CdMgGe2P4 (I-4) was studied in HSEsol, where its net magnetic moment equals 0.00 μB per atom.
Sr3WO6 (P21/c) was studied in r²SCAN, where its net magnetic moment equals 0.00 μB per atom.
Ag2SiSe3 (Cc) was studied in r²SCAN, where its net magnetic moment equals 0.00 μB per atom.
Ga2Mg3S6 (R-3m) was studied in r²SCAN, where its net magnetic moment equals 0.00 μB per atom.
Within r²SCAN, HgAgSc2 (Fm-3m) is found to have a net magnetic moment of 0.00 μB per atom.
Within HSE, ordered CdSe0.5S0.5 (I-42d) is found to have a net magnetic moment of 0.00 μB per atom.
tantalum(V) oxide (Pmmn) was studied in HSE, where its net magnetic moment equals 0.00 μB per atom.
Within r²SCAN, Th4ZnGa3 (Imm2) (remark: the magnetic order is undecided) is found to have a net magnetic moment of 0.17 μB per atom.
In3AgSb2Te2 (P-4m2) was studied in HSE06+D3, where its net magnetic moment equals 0.00 μB per atom.
Within r²SCAN, GaSrGe (P63/mmc) is found to have a net magnetic moment of 0.00 μB per atom.
SnHfSc (P4/nmm) was studied in r²SCAN, where its net magnetic moment equals 0.00 μB per atom.
Within r²SCAN, ThCr2Si2-type PrNi2As2 (I4/mmm) (remark: 4f moments left out) is found to have a net magnetic moment of 0.00 μB per atom.